Calculated properties

According to CAM-B3LYP+SOC, Cd₃Hg₂Se₅ (R3m) (+0.5% isotropic strain within the (101̄0) plane) has a calculated Eg^dir of 2.731 eV.